DFT results

HSE06 run on AlGa₃P₄ (P-43m), Mo interstitial defect (Moᵢ), chemically ordered alloy finished: r_min(Mo–Ga), charge state q = +2 = 2.57 Å, r_min(Mo–Al), charge state q = +1 = 2.55 Å, r_min(Mo–Ga), charge state q = 0 = 2.52 Å